Simulation summary

crystal	method	remark	result
Si with 35% Ge, doped with 10^16.7 cm⁻³ B and 10^17 cm⁻³ C, grown at 600 °C with 10^−1 bar of hydrogen, annealed at 300 °C	VASP (PBEsol with hybrid band edges)	-	common logarithm of the number of holes per cubic centimeter 16.69; chemical potential excess over saturation 1.16 eV
silicon–germanium with 18% germanium content, grown at 800 °C and doped with gallium to 10^20 atoms/cm³	VASP (PBEsol with hybrid band edges)	-	common logarithm of the number of holes per cubic centimeter 20.00; log₁₀ of the solubility C_sol in cm⁻³ 19.54; chemical potential excess over saturation 0.207 eV
ZnTe doped to 10^17 cm⁻³ with phosphorus and grown at 700 °C with the anion chemical potential a fraction 0.4 of the way from the anion-poor to the anion-rich limit	VASP (PBEsol)	-	common logarithm of the number of holes per cubic centimeter 17.84; E_A − E_V 0.0447 eV; chemical potential excess over saturation -0.881 eV
BAs doped to 10^18.76 cm⁻³ with germanium and grown at 900 °C with the anion chemical potential a fraction 0.5 of the way from the anion-poor to the anion-rich limit	VASP (PBEsol)	-	common logarithm of the number of holes per cubic centimeter 18.76; E_A − E_V 0.0490 eV; log₁₀ of the solubility C_sol in cm⁻³ 18.67; chemical potential excess over saturation 0.0288 eV
CuI co-doped with 10^20.7 cm⁻³ Li and 10^19.5 cm⁻³ Ag and grown at 300 °C with an anion share of 0.2	VASP (PBEsol with hybrid band edges)	-	common logarithm of the number of holes per cubic centimeter 18.08; decimal logarithm of the compensation charge density in cm⁻³ 18.27; log₁₀ of the solubility C_sol in cm⁻³ 21.36; chemical potential excess over saturation -0.0750 eV
GaSe doped to 10^17.1 cm⁻³ with cadmium and grown at 800 °C with the anion chemical potential a fraction 1 of the way from the anion-poor to the anion-rich limit	our DFT code (r2SCAN)	-	common logarithm of the number of holes per cubic centimeter 16.82; decimal logarithm of the compensation charge density in cm⁻³ 13.23; chemical potential excess over saturation -0.183 eV
GaAs doped to 10^20.56 cm⁻³ with zinc and grown at 1000 °C with the anion chemical potential a fraction 0.6 of the way from the anion-poor to the anion-rich limit	HSE (33% exact exchange) defect energies in mass action	-	common logarithm of the number of holes per cubic centimeter 20.43; decimal logarithm of the compensation charge density in cm⁻³ 19.56; log₁₀ of the solubility C_sol in cm⁻³ 20.30; chemical potential excess over saturation 0.110 eV
GaP doped to 10^19.85 cm⁻³ with zinc and grown at 1000 °C with the anion chemical potential a fraction 0.72 of the way from the anion-poor to the anion-rich limit	our DFT code (r2SCAN)	-	common logarithm of the number of holes per cubic centimeter 19.85; E_A − E_V 0.0431 eV; chemical potential excess over saturation -0.166 eV
WSe2 doped to 10^17.1 cm⁻³ with arsenic, grown at 1100 °C in 10^−3.5 bar of hydrogen with the anion chemical potential a fraction 0.3 of the way from the anion-poor to the anion-rich limit, and subsequently annealed at 425 °C	VASP (PBEsol with hybrid band edges)	-	common logarithm of the number of holes per cubic centimeter 16.44; E_A − E_V 0.189 eV; log₁₀ of the solubility C_sol in cm⁻³ 19.69; chemical potential excess over saturation -0.870 eV
diamond (C), doped with 10^18.8 cm⁻³ B, grown at 900 °C	VASP (PBEsol)	-	common logarithm of the number of holes per cubic centimeter 17.50; log₁₀ of the solubility C_sol in cm⁻³ 18.80; chemical potential excess over saturation 0.00149 eV
MoTe2 doped to 10^16.5 cm⁻³ with titanium and grown at 675 °C with the anion chemical potential a fraction 1 of the way from the anion-poor to the anion-rich limit	VASP (PBEsol)	-	common logarithm of the number of holes per cubic centimeter 16.49; log₁₀ of the solubility C_sol in cm⁻³ 19.39; chemical potential excess over saturation -0.610 eV
4H-SiC co-doped with Al (10^20.55 cm⁻³) and N (10^19.7 cm⁻³) and grown at 1900 °C with an anion share of 1	VASP (PBEsol with hybrid band edges)	-	common logarithm of the number of holes per cubic centimeter 17.63; decimal logarithm of the compensation charge density in cm⁻³ 19.27; chemical potential excess over saturation 0.366 eV
silicon–germanium with 20% germanium content, grown at 650 °C and doped with gallium to 10^19.4 atoms/cm³	our DFT code (r2SCAN)	-	common logarithm of the number of holes per cubic centimeter 19.40; E_A − E_V 0.0335 eV; chemical potential excess over saturation -0.197 eV
WSe2, doped with 10^18 cm⁻³ Nb, grown at 675 °C with anion share 0.1	our DFT code (r2SCAN)	-	common logarithm of the number of holes per cubic centimeter 17.76; chemical potential excess over saturation -1.04 eV
CuAlO2 with Mg impurities at 10^20 cm⁻³, obtained under growth conditions of T = 1100 °C, anion share 0.75 and Cu share 1	HSE06 defect energies in mass-action equilibrium	-	common logarithm of the number of holes per cubic centimeter 17.51; decimal logarithm of the compensation charge density in cm⁻³ 13.35; chemical potential excess over saturation -0.149 eV
Si grown at 1200 °C and doped with Ga to 10^19.82 cm⁻³	HSE (25% exact exchange in Si, 33% in Ge) defect energies with mass action	-	common logarithm of the number of holes per cubic centimeter 19.82; log₁₀ of the solubility C_sol in cm⁻³ 20.06; chemical potential excess over saturation -0.137 eV
WS2 with 20% MoS2, doped with 10^20.56 cm⁻³ Ta, grown at 1100 °C with anion share 0.6 and 10^−4 bar of hydrogen, annealed at 675 °C	VASP (PBEsol with hybrid band edges)	hydrogen from H2 or its compound with the anion, whichever gives it the lower chemical potential	common logarithm of the number of holes per cubic centimeter 20.56; chemical potential excess over saturation -0.0106 eV
Ge grown at 900 °C and doped with Ga to 10^20.06 cm⁻³	HSE (25% exact exchange in Si, 33% in Ge) defect energies in mass action	-	common logarithm of the number of holes per cubic centimeter 20.06; log₁₀ of the solubility C_sol in cm⁻³ 20.72
WS2, doped with 10^20 cm⁻³ Nb, grown at 900 °C with anion share 0.7	our DFT code (r2SCAN)	-	common logarithm of the number of holes per cubic centimeter 20.00; chemical potential excess over saturation -0.398 eV
BP doped to 10^18.2 cm⁻³ with beryllium and grown at 1100 °C with the anion chemical potential a fraction 0.4 of the way from the anion-poor to the anion-rich limit	VASP (PBEsol)	-	common logarithm of the number of holes per cubic centimeter 18.00; decimal logarithm of the compensation charge density in cm⁻³ 12.46; chemical potential excess over saturation -0.564 eV
(Be, Ag)-codoped CuAlS2 (10^19.58 and 10^20.3 cm⁻³, respectively) grown with copper share 0.95 and anion share 1 at 680 °C	VASP (PBEsol)	-	common logarithm of the number of holes per cubic centimeter 20.51; decimal logarithm of the compensation charge density in cm⁻³ 16.73; chemical potential excess over saturation -0.191 eV
GaAs doped to 10^19.6 cm⁻³ with zinc, grown at 475 °C in 10^−1 bar of hydrogen with the anion chemical potential a fraction 0.5 of the way from the anion-poor to the anion-rich limit, and subsequently annealed at 475 °C	our DFT code (r2SCAN)	-	common logarithm of the number of holes per cubic centimeter 19.60; E_A − E_V 0.0222 eV; chemical potential excess over saturation -0.200 eV
Li-doped (10^16.5 cm⁻³) CuI alloyed with 20% CuBr and grown at 350 °C with an anion share of 1	VASP (PBEsol with hybrid band edges)	-	common logarithm of the number of holes per cubic centimeter 19.19; E_A − E_V 0.167 eV; decimal logarithm of the compensation charge density in cm⁻³ 18.25
GaAs doped to 10^18 cm⁻³ with germanium, grown at 1000 °C in 10^−3.5 bar of hydrogen with the anion chemical potential a fraction 0 of the way from the anion-poor to the anion-rich limit, and subsequently annealed at 350 °C	our DFT code (r2SCAN)	-	common logarithm of the number of holes per cubic centimeter 18.14; decimal logarithm of the compensation charge density in cm⁻³ 13.05; log₁₀ of the solubility C_sol in cm⁻³ 20.48; chemical potential excess over saturation -1.10 eV
Nb-doped (10^20.66 cm⁻³) WS2 alloyed with 50% WSe2 and grown at 1000 °C with an anion share of 0.7	HSE06 defect energies with mass action	-	common logarithm of the number of holes per cubic centimeter 20.66; log₁₀ of the solubility C_sol in cm⁻³ 20.75; chemical potential excess over saturation -0.0619 eV
GaSe with 30% InSe, doped with 10^16.25 cm⁻³ Cd, grown at 460 °C with anion share 1	VASP (PBEsol with hybrid band edges)	-	common logarithm of the number of holes per cubic centimeter 15.94; E_A − E_V 0.154 eV; decimal logarithm of the compensation charge density in cm⁻³ 15.45; chemical potential excess over saturation 0.117 eV
crystal of GaAs grown under hydrogen at 10^0 bar, anion share 0.54 and a temperature of 900 °C, with beryllium doping of 10^18.85 per cm³	VASP (PBEsol)	-	common logarithm of the number of holes per cubic centimeter 18.85; E_A − E_V 0.0202 eV; chemical potential excess over saturation -0.985 eV
GaSb with 10% AlSb, doped with 10^19 cm⁻³ Cd, grown at 525 °C with anion share 0.2	VASP (PBEsol with hybrid band edges)	-	common logarithm of the number of holes per cubic centimeter 19.00; decimal logarithm of the compensation charge density in cm⁻³ 14.97; chemical potential excess over saturation -0.0646 eV
MoSe2 doped to 10^20.6 cm⁻³ with niobium and grown at 1100 °C with the anion chemical potential a fraction 0.75 of the way from the anion-poor to the anion-rich limit	VASP (PBEsol)	-	common logarithm of the number of holes per cubic centimeter 20.60; E_A − E_V 0.0840 eV; log₁₀ of the solubility C_sol in cm⁻³ 21.17; chemical potential excess over saturation -0.406 eV
SnS doped to 10^19.82 cm⁻³ with sodium, grown at 295 °C in 10^−2.5 bar of hydrogen with the anion chemical potential a fraction 1 of the way from the anion-poor to the anion-rich limit, and subsequently annealed at 275 °C	our DFT code (r2SCAN)	hydrogen from H2 or its compound with the anion, whichever gives it the lower chemical potential	common logarithm of the number of holes per cubic centimeter 19.83; E_A − E_V 0.00141 eV; log₁₀ of the solubility C_sol in cm⁻³ 20.08; chemical potential excess over saturation -0.0793 eV
CdTe co-doped with 10^19.5 cm⁻³ Cu and 10^19 cm⁻³ S and grown at 800 °C with an anion share of 1	HSE (33% exact exchange) defect energies in mass action	-	common logarithm of the number of holes per cubic centimeter 18.80; decimal logarithm of the compensation charge density in cm⁻³ 18.1; chemical potential excess over saturation -0.192 eV
SnO doped to 10^19.7 cm⁻³ with sodium and grown at 270 °C with the anion chemical potential a fraction 1 of the way from the anion-poor to the anion-rich limit	VASP (PBEsol with hybrid band edges)	-	common logarithm of the number of holes per cubic centimeter 19.61; decimal logarithm of the compensation charge density in cm⁻³ 14.35